Crystal; Symmetry; Method; Remark; Result
Hf2ZrRh; P4/mmm; rSCAN; -; formation enthalpy -0.48 eV/atom
GaAl2BAs4; P3m1; optB88-vdW; without LO-TO splitting; ω_max(Γ) 586 cm^-1